Formula & Symmetry & System & Theory & Remark & Result & experimental value \\
\hline
HfOs(110) & Pm-3m & 9.1 Å film & PBEsol & - & specific surface energy 2.84 J m-2 & - \\
TiMo & - & (010)-oriented slab, about 12 Å thick ({110} on the underlying cubic axes), with Ni for the outermost Ti & PBE & - & calculated energy band gap 0.00 eV & - \\
CdTeMoO6 & P-42_1m & 2D form, 1 layer & r²SCAN+D3(BJ) & - & calculated direct band gap 3.664 eV & bulk CdTeMoO6 (tetragonal, P-421m): band gap = 3.59 eV \\
fcc cobalt(001) & - & 3.5 Å film & PBE & - & WF 4.58 eV & Co (fcc, Fm-3m): work function = 5 eV \\
wurtzite magnesium telluride(10-10) & - & 16.0 Å film & PBE & - & calculated energy band gap 2.38 eV & bulk MgTe (β, wurtzite, P63mc): band gap = 3.49 eV (direct) \\
HfTiSi4 & P2_1/m & - & LDA & - & DOS near EF (about ±0.4 eV) 0.269 states/eV per atom & - \\
CeNi2B2C & I4/mmm & - & PBEsol & - & E_f -0.50 eV/atom & - \\
ScHfCu2(110) & P4/mmm & 4.5 Å film & r2SCAN & - & specific surface energy 1.62 J m-2 & - \\
Nb2WMoS8 & Pmm2 & P substituting for S (next to 1 Nb and 2 W), 1 in 16 & PET-MAD-S 1.6 (machine-learned potential) & doubtful: it includes the strain energy of another functional's geometry & energy of substitution 1.80 eV & - \\
zinc-blende gallium phosphide(110) & F-43m & 3.9 Å film & r2SCAN & - & electron affinity χ 3.67 eV & electron affinity = 3.45 eV (single crystal, (110) face, cleaved surface, approximate preliminary value, photoemission) \\
tellurium(100) & Cmmm & 4.5 Å film & r2SCAN & doubtful: it includes the strain energy of another functional's geometry & specific surface energy 0.42 J m-2 & - \\
Cd3Hg3Se2Te4 & P1 & Ag dopant on a Hg site (site 1 of 3), 1 in 6 & PBEsol & - & calculated highest occupied to lowest unoccupied eigenvalue gap 0.000 eV & - \\
MgCr2S4 & Fd-3m & Pd substituting for Cr, 12.5% Pd & r2SCAN & - & cell length a 10.18 angstrom; average distance from the dopant site to its 6 nearest neighbors 2.461 angstrom; ΔV/V (per-atom volumes) 0.255 % & - \\
TaNbO5 & Pmm2 & Mo dopant on a Ta site (7-fold site), 1 in 4 & PBE & - & cell length a 3.850 angstrom; b-axis length 7.416 angstrom; c 6.200 angstrom; average distance from the dopant site to its 7 nearest neighbors 2.063 angstrom; ΔV/V (per-atom volumes) -0.379 % & - \\
Pd2Co3NiO6(100) & C2/m & 7.1 Å film & PBE & - & average nearest-neighbor distance 1.886 angstrom; distance between the top and bottom atomic planes of the slab 5.742 angstrom; shortest interatomic contact 1.839 angstrom & - \\
TiNiGe2(100) & Pmn2_1 & 3.9 Å film & PBEsol & - & average nearest-neighbor distance 2.436 angstrom; distance between the top and bottom atomic planes of the slab 2.802 angstrom; shortest interatomic contact 2.400 angstrom & - \\